According to PET-MAD-S 1.6 (machine-learned potential), rhombohedral ScTiN2 [R-3m, rhombohedral] has a G_H of 170.2 GPa, a Hill-averaged Young's modulus of 410.2 GPa, a single-crystal elastic constant C11 of 451.4 GPa, a single-crystal elastic constant C12 of 114.4 GPa, a single-crystal elastic constant C13 of 127.3 GPa and a single-crystal elastic constant C33 of 445.5 GPa.

At the PBEsol level, rhombohedral Ga5Al2SbAs6 [R3m, rhombohedral] shows a G_H of 38.57 GPa, a Hill-averaged Young's modulus of 96.94 GPa, a single-crystal elastic constant C11 of 123.7 GPa, a single-crystal elastic constant C12 of 42.27 GPa, a single-crystal elastic constant C13 of 33.00 GPa and a single-crystal elastic constant C33 of 133.8 GPa.